First-principles data

| Crystal | Symmetry | System | experiment | Theory | Remark | Result |
|---|---|---|---|---|---|---|
| vacancy-ordered double perovskite Cs2PbCl6 | Fm-3m | (111) surface, 12.5 Å film | - | HSE06@PBE | - | electron affinity 5.31 eV |
| zinc-blende GeC | F-43m | - | - | PBEsol | - | bulk modulus 186 GPa |
| NaCl-type barium sulfide (110) surface | - | 13.3 Å slab | BaS (cubic, Fm-3m): ionisation energy = 4.9 eV (298 K, photoelectric threshold) | WC | - | ionization potential 3.80 eV |
| monoclinic Au4N3F3 (100) surface | C2 | 17.9 Å slab | - | RPBE+D3 | doubtful: it includes the strain energy of another functional's geometry | surface energy 1.09 J/m2 |
| CuAlTi2O6 | R3 | neutral Al vacancy, 40-atom cell | - | r²SCAN | - | net spin moment of the cell 3 μB; largest spin moment on one atom 0.594 μB |
| hexagonal WNbTe4 | P-6m2 | Li_i×, 24-atom cell, chemical potentials of the pure elements | - | rev-vdW-DF2 | - | formation energy -1.00 eV |
| monoclinic Al2B3As5 | Cm | - | - | PET-MAD-S 1.6+D3(BJ) (machine-learned potential) | - | formation energy -0.13 eV/atom |
| tetragonal ordered Sn0.5Ge0.5O2 | I-4m2 | - | - | PBEsol | - | electron effective mass 0.23 m_e |